DFT results

Calculations on wurtzite MgTe (gap: G0W0, wavelength: 589, thickness: 500) with r2SCAN+rVV10 with independent particles and G0W0's gap yield a spread of the onset of absorption between polarisations of 0.01 eV, an absorption coefficient at 589 nm of 0.00 per μm, a limiting solar efficiency of a film 500 nm thick of 0.0 %, an electronic permittivity by independent particles of 4.71 and a Abbe number of 17.8.

Calculations on orthorhombic Ni3O4 in Cmmm, orthorhombic (gap: own, wavelength: 589, thickness: 500) with r2SCAN+U with independent particles and r2SCAN+U's gap yield a spread of the onset of absorption between polarisations of 0.12 eV, an absorption coefficient at 589 nm of 13.85 per μm, a limiting solar efficiency of a film 500 nm thick of 19.9 % and an electronic permittivity by independent particles of 7.48.

Calculations on orthorhombic BaY2Te4 in Pnma, orthorhombic (gap: HSE06, wavelength: 589, thickness: 500) with r2SCAN with independent particles and HSE06's gap yield a spread of the onset of absorption between polarisations of 0.22 eV, an absorption coefficient at 589 nm of 0.71 per μm, a limiting solar efficiency of a film 500 nm thick of 13.9 % and an electronic permittivity by independent particles of 7.32.

With r2SCAN with independent particles and G0W0's gap, we obtain for orthorhombic Ba2YGaTe5 in Cmc21, orthorhombic (gap: G0W0, wavelength: 589, thickness: 500) a spread of the onset of absorption between polarisations of 0.05 eV, an absorption coefficient at 589 nm of 3.28 per μm, a limiting solar efficiency of a film 500 nm thick of 27.5 % and an electronic permittivity by independent particles of 6.76.

Calculations on triclinic BaMoO3F2 in P-1, triclinic (gap: HSE06, wavelength: 204, thickness: 500) with r2SCAN with independent particles and HSE06's gap yield a spread of the onset of absorption between polarisations of 0.12 eV, an absorption coefficient at 204 nm of 78.41 per μm, a limiting solar efficiency of a film 500 nm thick of 0.0 %, an electronic permittivity by independent particles of 3.28 and a Abbe number of 32.9.

Calculations on orthorhombic NaScGeS4 in Pnma, orthorhombic (gap: G0W0, wavelength: 589, thickness: 500) with r2SCAN with independent particles and G0W0's gap yield a spread of the onset of absorption between polarisations of 0.29 eV, an absorption coefficient at 589 nm of 0.00 per μm, a limiting solar efficiency of a film 500 nm thick of 1.0 %, an electronic permittivity by independent particles of 5.14 and a Abbe number of 16.1.

With r2SCAN with independent particles and G0W0's gap, we obtain for tetragonal CsScGeSe4 in I-4, tetragonal (gap: G0W0, wavelength: 589, thickness: 500) a spread of the onset of absorption between polarisations of 0.28 eV, an absorption coefficient at 589 nm of 0.00 per μm, a limiting solar efficiency of a film 500 nm thick of 0.0 %, an electronic permittivity by independent particles of 4.51 and a Abbe number of 18.8.